Simulation summary

La₂InSi₂ (lanthanum indium silicide) (P4/mbm), Ga-for-Si substitution (GaSi), 1 in 12
functional: N12
density of states within about 0.4 eV of the Fermi level: 0.524 states/eV per atom

Ti-Ta-Ru-Cu compound Ti₂Ta₂Ru₃Cu (R3m), (112̄0) face, 10.9 Å film
functional: GGA-PBEsol
work function: 4.52 eV

Lu-Au-Al compound LuAuAl (P31m), Y-for-Lu substitution (YLu), 1 in 9
functional: r2SCAN meta-GGA
substitution energy: -0.06 eV

ScHf2Fe9 (R-3m), neutral Hf vacancy, 36-atom cell, from the pure elements
functional: GGA-PBEsol
remark: doubtful: it relaxed to a cell whose proportions differ from the given one's by over 8%
defect formation energy: 4.14 eV

TlLi₂AsSeS₃ (Cm)
functional: HSE06 hybrid DFT
hole mass (harmonic mean over directions): 0.495 m_e
energy of mixing from Li2TlAsS4 and Li2TlAsSe4 in the I-42m structure: 1.986 meV/atom

YSc3Cu4 (P4/mmm)
functional: r2SCAN meta-GGA
density of states within about 0.4 eV of the Fermi level: 0.693 states/eV per atom

CaSeO4 (Cmce), V substituting for Se, 1 in 4
functional: PBEsol+SOC
net spin moment of the cell: 1 μB
largest spin moment on one atom: 0.514 μB
largest orbital moment on one atom, in size: 0.002 μB

SrAl2P2 (P63/mmc), Pb substituting for Al, 1 in 12
functional: DFT-LDA
remark: doubtful: it includes the strain energy of another functional's geometry
substitution energy: 1.45 eV